At the r²SCAN level, Ca₅MgZn (P4/mmm, #123) shows a 450 nm reflectance of 54 %, a 550 nm reflectance of 67 %, a 633 nm reflectance of 72 % and a 650 nm reflectance of 72 %.
At the r²SCAN level, Ta₂NbSi₂ (P4/mbm, #127) shows a Si–Si nearest-neighbor distance of 2.42 Å, a NN Ta–Si separation of 2.59 Å and a NN Nb–Si separation of 2.64 Å.
At the r²SCAN level, the 119Sn Mössbauer spectrum of Sr3Sn2S7 (Pbam) shows an isomer shift (IS) at the Sn site relative to CaSnO₃ or SnO₂ of 1.29 mm/s, a Mössbauer quadrupole splitting of tin of 0.64 mm/s, an electric field gradient (EFG) Vzz at tin nuclei of -7.02 ×10²¹ V/m² and an electric field gradient asymmetry η at the tin nucleus of 0.79.
According to r²SCAN, ZrCoAl₄ (Pmma, #51) has an unscreened Drude plasma energy of 3.00 eV, a minimum principal-axis bare plasma energy ħω_p,min of 2.14 eV, a lowest plasmon energy ħω_pl of 16.63 eV, a plasmonic quality factor −ε1/ε2 at 633 nm of 0.03, a solar energy absorption of an opaque layer of 43 % and a visible light transmittance of a 10 nm film of 22 %.